Simulation summary

SnTiO3 in P21/m; DSH; calculated smallest direct gap: 3.693 eV
Ag2 Ge1 Se4 Zn1 in I$\bar{4}$2m, no. 121; r²SCAN; density: 5.596 g/cm³; mean distance to the nearest neighbour: 2.465 Å; lattice constant a: 5.628 Å; lattice constant c: 12.55 Å; mean distance from the Ag site to its 4 nearest neighbours: 2.635 Å
Al2 Ca1 P2 in R$\bar{3}$m, no. 166; SevenNet-0 (machine-learned potential); formation energy: -0.8 eV per atom
SrAg2Au2 in I4/mmm; WC; calculated band gap: 0.0 eV